Calculated properties

a-Al$_{2}$O$_{3}$ (7.2 OH/nm²), MoF6 adsorbed on a full inhibitor layer of (dimethylamino)trimethylsilane (bound by SiMe3(NMe2) + H* → SiC3H9* + C2H7N; 2.7 per nm²), less one molecule per cell,, A = 1.11 nm² per cell / HSE06-D3(BJ)//r2SCAN+rVV10 (remark: not checked against measurements; one patch of a glass that a learned potential made; the slab has a lower form) / molecular adsorption energy (negative if bound): -0.92 eV
clean (0001) surface of ruthenium, chlorotrimethylsilane adsorbed, A = 1.01 nm² per cell / rev-vdW-DF2//r2SCAN+rVV10 (remark: this method missed its lab check on desorption) / molecular adsorption energy (negative if bound): -0.68 eV
TiN (100), bare, tricarbonyl(cycloheptatriene)molybdenum adsorbed, A = 1.16 nm² per cell / r2SCAN+rVV10 (remark: not checked against measurements; the adsorbed molecule has a nearly broken bond) / molecular adsorption energy (negative if bound): -2.32 eV
a-SiO$_{2}$ (4.1 OH/nm²), aniline adsorbed, A = 1.45 nm² per cell / rev-vdW-DF2//r2SCAN+rVV10 (remark: not checked against measurements; one patch of a glass that a learned potential made; the slab has a lower form) / molecular adsorption energy (negative if bound): -1.03 eV
clean (110) surface of tungsten, bis(ethylbenzene)molybdenum adsorbed on a full inhibitor layer of trimethoxy(propyl)silane (bound by Si(nPr)(OMe)3 → SiC5H13O2* + CH2O* + ½ H2; 2.0 per nm²), less one molecule per cell,, A = 1.48 nm² per cell / optB88-vdW//r2SCAN+rVV10 (remark: not checked against measurements; the reference layer relaxed to a lower form) / molecular adsorption energy (negative if bound): -1.08 eV
amorphous Si$_{3}$N$_{4}$, surface groups: 4.3 NH$_{2}$/nm² + 4.3 NH/nm², tricarbonyl(trimethylenemethane)ruthenium adsorbed on a full inhibitor layer of hexafluoroacetylacetone (enol) (bound by Hhfac + NH2* → C5HO2F6* + NH3; 1.7 per nm²), A = 1.16 nm² per cell / r2SCAN+rVV10 (remark: not checked against measurements; one patch of a glass that a learned potential made; the slab has a lower form) / molecular adsorption energy (negative if bound): -0.56 eV
a-HfO$_{2}$ (6.7 OH/nm²), tetrakis(dimethylamido)hafnium adsorbed on a full inhibitor layer of 3-hexyne (bound by hexyne + H* → C6H11*; 2.5 per nm²), less one molecule per cell,, A = 1.19 nm² per cell / r2SCAN+rVV10 (remark: not checked against measurements; one patch of a glass that a learned potential made) / molecular adsorption energy (negative if bound): -1.03 eV
clean (110) surface of molybdenum, benzotriazole adsorbed, A = 1.12 nm² per cell / RPBE//r2SCAN+rVV10 (remark: not checked against measurements) / molecular adsorption energy (negative if bound): -1.39 eV